We ran DFT (r2SCAN) on CaPdAuSi2 (I-4m2, tetragonal) and found that its orbital-resolved DOS at E_F for Ca 3d (eV⁻¹ per Ca atom) is 0.34, its orbital-resolved DOS at E_F for Pd 4d (eV⁻¹ per Pd atom) is 0.30, its orbital-resolved DOS at E_F for Au 5d (eV⁻¹ per Au atom) is 0.14 and its orbital-resolved DOS at E_F for Si 3p (eV⁻¹ per Si atom) is 0.42.

We ran DFT (r2SCAN) on Pt5SnGe (P4/mmm, tetragonal) and found that its orbital-resolved DOS at E_F for Pt 5d (eV⁻¹ per Pt atom) is 0.12, its orbital-resolved DOS at E_F for Sn 5s (eV⁻¹ per Sn atom) is 0.036, its orbital-resolved DOS at E_F for Sn 5p (eV⁻¹ per Sn atom) is 0.12, its orbital-resolved DOS at E_F for Ge 4s (eV⁻¹ per Ge atom) is 0.007 and its orbital-resolved DOS at E_F for Ge 4p (eV⁻¹ per Ge atom) is 0.038.

When FeCo2Ni3 (P21/m, monoclinic) is calculated with DFT (r2SCAN), the orbital-resolved DOS at E_F for Fe 3d (eV⁻¹ per Fe atom) is 0.55, the orbital-resolved DOS at E_F for Co 3d (eV⁻¹ per Co atom) is 0.91 and the orbital-resolved DOS at E_F for Ni 3d (eV⁻¹ per Ni atom) is 0.77.

When Sc6SbAs2Te3 (C2/m) is calculated with DFT (r2SCAN), the orbital-resolved DOS at E_F for Te 5p (eV⁻¹ per Te atom) is 0.062.